{"formula": "BiSbS₂O₆F₂", "sg": "Pm", "xc": "PBEsol", "remark": "doubtful", "hole mass (harmonic mean over directions) [m_e]": 2.069}
{"formula": "Rb₂AuCl", "sg": "R3m", "xc": "PBEsol", "hole mass (harmonic mean over directions) [m_e]": 2.656, "shear modulus (Hill average) [GPa]": 5.72, "Young's modulus (Hill average) [GPa]": 15.03, "elastic constant C11 [GPa]": 17.84, "elastic constant C12 [GPa]": 9.92}
{"formula": "AsGaO₂S", "sg": "P4mm", "xc": "LDA", "hole mass (harmonic mean over directions) [m_e]": 0.533}
{"formula": "CaNa₂S₂", "sg": "P3̄m1", "xc": "r2SCAN+D3(BJ)", "hole mass (harmonic mean over directions) [m_e]": 1.489}
{"formula": "BaHfF₆", "sg": "R3̄m", "xc": "PBEsol", "remark": "doubtful", "hole mass (harmonic mean over directions) [m_e]": 3.214}
{"formula": "NaBZrO₄", "sg": "I4̄", "xc": "PBEsol", "hole mass (harmonic mean over directions) [m_e]": 2.935, "shear modulus (Hill average) [GPa]": 26.70, "Young's modulus (Hill average) [GPa]": 68.50, "elastic constant C11 [GPa]": 100.4, "elastic constant C12 [GPa]": 31.47}
{"formula": "Bi₃SbTe₄S₂", "sg": "Pm", "xc": "HSE06+D3(BJ)", "hole mass (harmonic mean over directions) [m_e]": 0.083, "energy of mixing from Bi2Te2S and Sb2Te2S in the R-3m structure [meV/atom]": 2.221}
{"formula": "TlLiCu₂Br₄", "sg": "I222", "xc": "PBEsol", "hole mass (harmonic mean over directions) [m_e]": 1.159, "shear modulus (Hill average) [GPa]": 5.93, "Young's modulus (Hill average) [GPa]": 15.77, "Poisson's ratio (Hill average)": 0.329, "longitudinal speed of sound in a polycrystal [km/s]": 2.131}
{"formula": "Cd₂Sn₂PSb₃", "sg": "C2", "xc": "LAK", "remark": "doubtful: the gap is so narrow that the bands may be inverted", "hole mass (harmonic mean over directions) [m_e]": 0.053}
{"formula": "LiCuGa₂Se₄", "sg": "I4̄2m", "xc": "PBEsol", "hole mass (harmonic mean over directions) [m_e]": 0.303, "shear modulus (Hill average) [GPa]": 23.70, "Young's modulus (Hill average) [GPa]": 62.08, "elastic constant C11 [GPa]": 74.31, "elastic constant C12 [GPa]": 46.18}
{"formula": "Ga₂S₂Te", "sg": "Cc", "xc": "LMBJ", "hole mass (harmonic mean over directions) [m_e]": 0.880}
{"formula": "Sn3Si5", "sg": "I-42m", "xc": "vdW-DF3-opt2", "hole mass (harmonic mean over directions) [m_e]": 0.121}